Calculated properties

* Ca2ScNbO6 (C2/m): a symmetry test for piezoelectricity absolute c-axis piezoelectric strain coefficient d33 0.0 pC/N, highest piezoelectric coupling k² for thickness-longitudinal vibration 0.0 %, maximum longitudinal piezoelectric strain coefficient 0.0 pC/N, maximum longitudinal piezoelectric stress coefficient 0.00 C/m2, maximum effective transverse piezoelectric coefficient e31,f 0.00 C/m2, maximum longitudinal piezoelectric voltage coefficient 0 mV m/N
* LiBiSe2 (I41/amd): r²SCAN total magnetic moment per atom 0.00 Bohr magnetons per atom
* Li2HfI6 (P-31m): r²SCAN+rVV10 volume 33.9 Å³/atom
* NaCaBe4As4 (Cmmm): r²SCAN+rVV10 photon-energy span of the optically clear window above the lowest-lying plasmon mode 1.35 eV, photon-energy span of the hyperbolic band 1.43 eV, chroma in the L*a*b* color space 14, color coordinate L* 48, a* (redness/greenness) -3, b* component in CIE L*a*b* color space -14
* Sr3GeS4 (Cm): HSE calculated energy band gap 2.69 eV
* Ga2ZrCl6 (Fm-3m): r²SCAN+D4 E_form -1.54 eV per atom
* Tl2Pb(SeO4)2 (R-3m): r²SCAN high-frequency relative permittivity 4.01
* Li2TaSbO6 (R3): HSE calculated energy band gap 4.91 eV
* PbSnTa2S4 (P-3m1): GGA-PBE calculated energy band gap 0.00 eV
* Na2BrCl5 (R-3m): r²SCAN+rVV10 total magnetic moment per atom 0.00 Bohr magnetons per atom
* RbSi4(SeH)3Se7 (P1): r²SCAN+rVV10 theoretical density 3.32 g/cm³, energy above the convex hull of competing phases 21 meV/atom, energy of cohesion 3.48 eV per atom
* AlSCl7 (R3m): r²SCAN+D4 total magnetic moment per atom 0.00 Bohr magnetons per atom
* Mo3Se2S4 (Amm2): r²SCAN+rVV10 calculated energy band gap 1.37 eV
* LuAgSe2 (R3m): r²SCAN with spin-orbit coupling VBM spin splitting (r2SCAN) 2 meV, Rashba spin-orbit coupling strength at the top of the valence band in r2SCAN 0.09 eV Å, spin splitting at the bottom of the conduction band with the r2SCAN meta-GGA 1 meV, Rashba coupling strength αR at the bottom of the conduction band in r2SCAN 0.08 eV Å, r²SCAN single-axis weight of the spin polarisation at the bottom of the conduction band 96 %
* YIr2Si2 (P4/nmm): linear response in r²SCAN total EPC strength 0.58
* Li2MoF5 (C2/m): r²SCAN E_form -2.84 eV per atom
* MoTe2 (R3m): r²SCAN electron effective mass m* 0.47 m₀
* Bi2Te (P-3m1): GGA-PBEsol total magnetic moment per atom 0.00 Bohr magnetons per atom
* rhombohedral BaTiO3: at 0 K, r²SCAN maximum clamped Pockels coefficient r^S 26.95 pm/V, maximum clamped electro-optic figure of merit n³r 310.6 pm/V, best-direction ratio of clamped n³r to the dielectric constant along the field 11.30 pm/V
* ZrNi2Pt (I4/mmm): r²SCAN volume 14.1 Å³/atom
* BaMgPF (P4/nmm): r²SCAN (remark: without LO-TO splitting) ω_max(Γ) 375 cm⁻¹
* La3Pt8 (P-4m2): r²SCAN total magnetic moment per atom 0.00 Bohr magnetons per atom
* Na2Te2O7 (Imma): G0W0 with spin-orbit coupling calculated energy band gap 3.55 eV
* MgAu2 (Cmcm): r²SCAN photon-energy span of the hyperbolic band 0.00 eV, chroma in the L*a*b* color space 8, color coordinate L* 89, a* (redness/greenness) 0.00, b* component in CIE L*a*b* color space 8, smallest eigenvalue of the plasma frequency tensor 6.55 eV